With rev-vdW-DF2, we obtain for the band of the Si-O stretch of OH bonded to In and Si (one mode per cell) at the reacting site after the step In-O-H* + HfCl4 → In-O-HfCl3* + HCl (earlier: InMe3 binds at O-H and loses Me as CH4, then H2O replaces the grafted group's Me with OH, releasing CH4 (twice)) on (101) surface of α-cristobalite SiO2 with 4.9 Q³ silanols/nm² (cell area 1.6 nm²) (remark: not checked against measurements; the product may have lower forms) an infrared intensity (per cell, field normal to the surface) of 94 km/mol.

Calculations on the band of the rock of CH3 bonded to N (the highest in wavenumber of 3 such; 3 modes per cell) at the reacting site after the step HfCp(NMe2)3 → Hf(C5H5)(NMe2)2* + NMe2* on unpassivated Si(100) reconstructed into asymmetric dimers with p(2×2) periodicity (cell area 1.2 nm²) with rev-vdW-DF2 (remark: not checked against measurements; the product may have lower forms) yield an infrared intensity (per cell, field normal to the surface) of 8.2 km/mol.

Calculations on the band of the N-H stretch of weakly hydrogen-bonded NH bonded to two Si (2 modes per cell) at the reacting site before the step N-H* + SiHCl3 → N-SiHCl2* + HCl on β-Si3N4(0001) with 6.0 NH2 and 6.0 NH per nm² (1.5 nm² cell) with DFT-PBEsol (remark: not checked against measurements) yield an infrared intensity (per cell, field normal to the surface) of 37 km/mol.

With DFT-PBEsol, we obtain for the band of the Hf-O stretch of OH bonded to Hf (one mode per cell) at the reacting site before the step O-H* + SiH3(NSi2H6) → O-SiH3* + disilazane on hydroxylated m-HfO2(-111) surface (OH coverage: 2.3 nm⁻² terminal, 2.3 nm⁻² bridging) (cell area 1.3 nm²) (remark: not checked against measurements; less sure, as it couples to atoms that were held) an infrared intensity (per cell, field normal to the surface) of 22 km/mol.

Calculations on the band of the skeletal bend at Si bonded to three F and Mo (mixed with the Mo-F stretch of F bonded to Mo and Si; the lower in wavenumber of 2 such; one mode per cell) at the reacting site before the step F* + SiF3* → SiF4 (earlier: SiF4 dissociates at its bond to F) on Mo(110) with no preadsorbed species (cell area 1.1 nm²) with rev-vdW-DF2 (remark: not checked against measurements) yield an infrared intensity (per cell, field normal to the surface) of 0.0 km/mol.

Calculations on the band of the Hf-Cl stretch of Cl bonded to Hf (one mode per cell) at the reacting site after the step HfCl4 → HfCl3* + Cl* on bare InP(110) (1.5 nm² cell) with r²SCAN+rVV10 (remark: not checked against measurements; noisy force constants; the product may have lower forms) yield an infrared intensity (per cell, field normal to the surface) of 27 km/mol.

With DFT-PBEsol, we obtain for the band of the rock of CH3 bonded to C (mixed with the C-C stretch of CH3 bonded to C; the highest in wavenumber of 3 such; one mode per cell) at the reacting site before the step O-SiH2(NHtBu)* + H2O → O-SiH2(OH)* + tBuNH2 (earlier: SiH2(NHtBu)2 binds at O-H and loses NHtBu as tBuNH2) on a-InGaZnO4 (6.9 OH/nm²) (cell area 1.2 nm²) (remark: not checked against measurements; one small patch, and a learned potential made the glass) an infrared intensity (per cell, field normal to the surface) of 0.1 km/mol.

With rev-vdW-DF2, we obtain for the band of the umbrella of CH3 bonded to C (3 modes per cell) at the reacting site after the step AsH2C(CH3)3(g) → AsHC(CH3)3* + H* (at two bonded surface atoms (bare Al and bare As)) on clean AlAs(110) slab (cell area 1.4 nm²) (remark: not checked against measurements; the product may have lower forms) an infrared intensity (per cell, field normal to the surface) of 4.4 km/mol.

Calculations on the band of the bend of CH bonded to two C and Ru (mixed with the C-C stretch of CH bonded to two C and Ru; the 4th highest in wavenumber of 6 such; one mode per cell) at the reacting site before the step C5H5* → C5H4* + H* (earlier: Cp is adsorbed alone) on Ru(0001) with no preadsorbed species (cell area 1.0 nm²) with DFT-PBEsol (remark: not checked against measurements) yield an infrared intensity (per cell, field normal to the surface) of 0.0 km/mol.

Calculations on the band of the O-H stretch of hydrogen-bonded OH bonded to two Al (3 modes per cell) at the reacting site after the step O-H* + SiCl4 → O-SiCl3* + HCl on hydroxylated α-Al2O3(0001), with 15.3 bridging OH per nm² (1.4 nm² cell) with r²SCAN+rVV10 (remark: not checked against measurements; the product may have lower forms) yield an infrared intensity (per cell, field normal to the surface) of 280 km/mol.

With rev-vdW-DF2, we obtain for the band of the bend of SiH bonded to three Ir (the higher in wavenumber of 2 such; one mode per cell) at the reacting site after the step SiH2Cl* → SiH2* + Cl* (earlier: SiH2Cl2 dissociates at its bond to Cl) on bare Ir(111) (1.0 nm² cell) (remark: not checked against measurements; one H had left the Si atom beforehand, which the equation doesn't show; the product may have lower forms) an infrared intensity (per cell, field normal to the surface) of 2.1 km/mol.

Calculations on the band of the antisymmetric Mo-O stretch of O bonded to Mo (mixed with the Si-O stretch of O bonded to Mo and Si; one mode per cell) at the reacting site after the step O-H* + MoO2Cl2 → O-MoO2Cl* + HCl on 4H-SiC(0001) with one Si–OH bond at every outermost Si atom (cell area 1.0 nm²) with DFT-PBEsol (remark: not checked against measurements; an idealized termination; the product may have lower forms) yield an infrared intensity (per cell, field normal to the surface) of 85 km/mol.

With rev-vdW-DF2, we obtain for the band of the antisymmetric C-H stretch of CH3 bonded to Si (6 modes per cell) at the reacting site after the step O-H* + SiMe3(NMe2) → O-SiMe3* + HNMe2 on hydroxylated bixbyite Y2O3(111), with 3.1 bridging OH per nm² (1.9 nm² cell) (remark: not checked against measurements; the product may have lower forms) an infrared intensity (per cell, field normal to the surface) of 29 km/mol.

With rev-vdW-DF2, we obtain for the band of the in-plane vibration of H bonded to three Rh (the higher in wavenumber of 2 such; one mode per cell) at the reacting site before the step Br* + H* → HBr (earlier: HBr dissociates at a bond to H) on Rh(111) with no preadsorbed species (cell area 1.0 nm²) (remark: not checked against measurements) an infrared intensity (per cell, field normal to the surface) of 0.0 km/mol.

With rev-vdW-DF2, we obtain for the band of the skeletal bend at N bonded to Al, two C and Hf (mixed with the rock of CH3 bonded to N; the higher in wavenumber of 2 such; one mode per cell) at the reacting site after the step Hf(NMe2)4 → Hf(NMe2)3* + NMe2* on bare Al(111) (1.1 nm² cell) (remark: not checked against measurements; the product may have lower forms) an infrared intensity (per cell, field normal to the surface) of 0.5 km/mol.

With r²SCAN+rVV10, we obtain for the band of the symmetric C-H stretch of CH3 bonded to Si (3 modes per cell) at the reacting site after the step SiMe3(NMe2) → SiMe3* + NMe2* on unpassivated Ge(100) reconstructed into asymmetric dimers with p(2×2) periodicity (cell area 1.3 nm²) (remark: not checked against measurements; the product may have lower forms) an infrared intensity (per cell, field normal to the surface) of 4.2 km/mol.